crystal & system & theory & remark & electronic energy of the doublet relative to the quartet [eV] \\
\hline
gaseous MoCl3Br⁻ & quartet, anion of: bromotrichloromolybdenum & B2GP-PLYP-D3(BJ)//ωB97X-D3(BJ) & the doublet is spin-contaminated, so the true gap may differ much & 0.48 \\
gaseous HfCp2⁻ & quartet, anion of: bis(cyclopentadienyl)hafnium & B2GP-PLYP-D3(BJ)//ωB97X-D3(BJ) & more diffuse functions might bind the anion more & 0.08 \\
gaseous TaMe⁺ & quartet, cation of: methyltantalum & PBE0-D3(BJ)//ωB97X-D3(BJ) & the doublet is spin-contaminated, so the true gap may differ much & 0.37 \\
gaseous MoI4⁻ & quartet, anion of: molybdenum tetraiodide & r2SCAN-D4//ωB97X-D3(BJ) & the doublet is spin-contaminated, so the true gap may differ much & 0.48 \\
gaseous MoCpMe⁺ & quartet, cation of: (cyclopentadienyl)(methyl)molybdenum & ωB97M-V//ωB97X-D3(BJ) & - & 0.28 \\
gaseous VOCl⁻ & quartet, anion of: chlorooxovanadium & r2SCAN-D4//ωB97X-D3(BJ) & the doublet is spin-contaminated, so the true gap may differ much & 0.56 \\
gaseous RuF2(CO)2⁺ & quartet, cation of: dicarbonyldifluororuthenium & B2GP-PLYP-D3(BJ)//ωB97X-D3(BJ) & - & 0.48 \\
gaseous PtO⁺ & quartet, cation of: platinum monoxide & ωB97M-V//ωB97X-D3(BJ) & the doublet is spin-contaminated, so the true gap may differ much & 0.30 \\
gaseous Co(EtCp)H & name: (ethylcyclopentadienyl)hydridocobalt & B2GP-PLYP-D3(BJ)//ωB97X-D3(BJ) & the doublet is spin-contaminated, so the true gap may differ much & 0.80 \\
gaseous RhCl2Br⁺ & quartet, cation of: bromodichlororhodium & ωB97M-V//ωB97X-D3(BJ) & a ground state's spin is unsure & 0.02 \\
gaseous Nb(O)Me⁻ & quartet, anion of: methyloxoniobium & PBE0-D3(BJ)//ωB97X-D3(BJ) & the doublet is spin-contaminated, so the true gap may differ much; a ground state's spin is unsure & 0.09 \\
gaseous Ta(NEtMe)⁺ & quartet, rearranged, cation of: (ethylmethylamido)tantalum & ωB97M-V//ωB97X-D3(BJ) & the doublet is spin-contaminated, so the true gap may differ much; a ground state's spin is unsure & 0.04 \\
gaseous Co(MeCp)(CO)⁺ & quartet, cation of: carbonyl(methylcyclopentadienyl)cobalt & PBE0-D3(BJ)//ωB97X-D3(BJ) & the doublet is spin-contaminated, so the true gap may differ much; a ground state's spin is unsure & 0.13 \\
gaseous ReO & name: rhenium monoxide & PBE0-D3(BJ)//ωB97X-D3(BJ) & the doublet is spin-contaminated, so the true gap may differ much; a ground state's spin is unsure; lacks the spin-orbit correction & 0.08 \\
gaseous MoCl3(NEtMe)⁻ & quartet, anion of: trichloro(ethylmethylamido)molybdenum & ωB97M-V//ωB97X-D3(BJ) & - & 0.39 \\
gaseous NbF⁺ & quartet, cation of: niobium monofluoride & PBE0-D3(BJ)//ωB97X-D3(BJ) & the doublet is spin-contaminated, so the true gap may differ much & 0.60 \\